First-principles data

RuCoNiSi6 [I4mm, no. 107], 1.5 GPa by PBEsol => volumetric strain -0.815 %
Mo4S6SeTe [Pm, no. 6], +1.5% [010]/[001] shear strain by GFN1-xTB (tight binding) (remark: doubtful: it relaxed to a cell whose proportions differ from the given one's by over 8%) => electron effective mass 0.85 mₑ
TiTaNbC3 [I4mm, no. 107] by PBEsol => DOS within ~0.2 eV of E_F 0.322 states/eV per atom
InAl3O6 [R3], +2% biaxial strain in the (0001) plane by revTPSS => E(ε) − E(0) 10.80 meV per atom, average in-plane stress (tensile positive) 9.302 GPa
Li2NF [P-6m2, no. 187], 5 GPa by revPBE => DOS within ~0.2 eV of E_F 0.100 states/eV per atom
FePtNi2 [P-6m2, no. 187], uniaxial strain ∥ [1-100]: +2.4% by AM05 => magnetic moment per atom 1.1 μB per atom
MgHfAgTl [F-43m, no. 216] by PBEsol (remark: without LO-TO splitting) => maximum zone-center phonon frequency (no LO-TO splitting) 240 cm-1
InVSe4 [P21/c, no. 14], FM ordering by HSE06 => calculated energy band gap 0.0 eV
W3N8 [Cmmm, no. 65], (100)-plane biaxial strain: -0.5% by PBE => maximum first-shell W–neighbour separation r_max 2.253 Å, strain along the (100) plane normal 0.268 %
ZrMo3N4 [P-3m1] by SevenNet-0 (machine-learned potential) => bulk elastic modulus 337 GPa
CoNiSi4 [I41/amd] by PW91 (remark: doubtful: it includes the strain energy of another functional's geometry) => formation energy per atom -0.4 eV per atom
MnNiAs2 [P-3m1, no. 164], (0001)-plane biaxial strain: -1.2% by PBE (remark: not the ground state) => calculated energy band gap 0.0 eV
Rb2SnO2 [P212121, no. 19] by PBE => frequency of the lowest Γ-point optical mode (negative values denote imaginary frequencies) 27.45 cm-1
PtFe [R-3m, no. 166], (0001)-plane biaxial strain: -2% by PBEsol (remark: not the ground state) => strain along the (0001) plane normal 1.145 %
rutile TiO2 [P42/mnm, no. 136] by PBEsol (remark: without LO-TO splitting) => maximum zone-center phonon frequency (no LO-TO splitting) 793 cm-1 [lab value: highest zone-centre phonon 826 cm⁻¹ (rutile, Raman-active B2g mode)]
BiFe2AlO6 [R3, no. 146], (0001)-plane biaxial strain: -0.8% by SCAN => calculated energy band gap 1.3 eV
V2TaMoS8 [P-6m2, no. 187] by PBEsol (remark: doubtful: it includes the strain energy of another functional's geometry) => formation energy per atom -1.0 eV per atom
Zr3Fe4Sb2 [P-62m, no. 189] by MACE-MPA-0 (machine-learned potential) => frequency of the lowest Γ-point optical mode (negative values denote imaginary frequencies) 78.02 cm-1
VTaO4 [P21] by PBE => average distance from the V site to its 7 nearest neighbors 2.094 Å
Pd4S [P-421c, no. 114] by r2SCAN => DOS within ~0.2 eV of E_F 0.507 states/eV per atom
hexagonal Na3Sb, +2.4% equibiaxial strain in (11-20), other strain components zero by SevenNet-l3i5 (machine-learned potential) (remark: without LO-TO splitting) => maximum zone-center phonon frequency (no LO-TO splitting) 168 cm-1
CrRh3 [Pm-3m, no. 221] by PBEsol => theoretical density 11.46 g/cm^3, average distance from each atom to its closest neighbor 2.644 Å, lattice parameter a 3.739 Å, average distance from the Cr site to its 12 nearest neighbors 2.644 Å
HgSnSe2 [R-3m, no. 166] by MACE-MPA-0 (machine-learned potential) => frequency of the lowest Γ-point optical mode (negative values denote imaginary frequencies) 48.64 cm-1
SrZn13 [Fm-3c], -3% biaxial strain in the (001) plane, other dimensions held by PBEsol => DOS within ~0.4 eV of E_F 0.145 states/eV per atom, E(ε) − E(0) 23.25 meV per atom, average in-plane stress (tensile positive) -7.978 GPa